- LaMgRh2Si2 in P-3m1: r2SCAN nearest-neighbour Rh–Si distance 2.43 Å, nearest-neighbour Mg–Rh distance 2.62 Å, nearest-neighbour La–Si distance 3.18 Å
- KTlGa2Cl8 in R-3: r2SCAN+rVV10 nearest-neighbour Ga–Cl distance 2.17 Å, nearest-neighbour K–Cl distance 3.16 Å, nearest-neighbour Tl–Cl distance 3.38 Å
- TiV3Fe4 in P4/mmm: r2SCAN zz component of the Ti electric-field-gradient tensor in its principal axis system -0.17 ×10²¹ V/m², η of the EFG at Ti 0.00, Ti quadrupolar coupling magnitude 1.04 MHz, frequency of the uppermost Ti NQR line 0.223 MHz
- GdIr4B4 in P42/n: r2SCAN d ln μ/d ln V of the magnetic moment μ 0.01, B 247 GPa
- silicon carbide in P42/mnm: r2SCAN enthalpy of formation -0.22 eV atom⁻¹ [experiment: SiC (phase not stated): formation enthalpy -65.3 kJ/mol (298 K, marked uncertain)]
- CsKS in Pnma: r2SCAN+rVV10 shifted to the HSE06 gap na(589 nm) 1.98, b-axis refractive index at 589 nm 1.96, refractive index for 589 nm light polarised parallel to the c-axis 1.98
- Pd3Ag8 in C2/m: r2SCAN Fermi-level density of states 0.24 per eV per atom
- Cs2RbPtO2 in Pnnm: r2SCAN+rVV10 average Bader charge of Cs 0.76 e, average Bader charge of Rb 0.82 e, average Bader charge of Pt 0.00 e, average Bader charge of O -1.17 e
- C16H19IO3S in P-1: r2SCAN+rVV10 average electron effective mass 3.10 m₀
- NiIr2 in Pnma: r2SCAN enthalpy of formation 0.06 eV atom⁻¹
- BaZrPt in P4/nmm: r2SCAN average Bader charge of Ba 1.02 e, average Bader charge of Zr 1.43 e, average Bader charge of Pt -2.44 e
- CaYSi3 in Cmcm: r2SCAN 4d orbital population per Y atom (occupied states) 2.3, band center ε_4d − EF of occupied Y states -2.73 eV, 3p orbital population per Si atom (occupied states) 3.1, band center ε_3p − EF of occupied Si states -3.95 eV